Calculated properties

PbCO2Cl in C2/m, +2% biaxial strain in the (010) plane by DFT (PBEsol) => lowest optical phonon at the zone centre (negative if imaginary) 34.48 cm⁻¹, mean electronic relative permittivity 4.580, long-wavelength refractive index (mean over directions) 2.140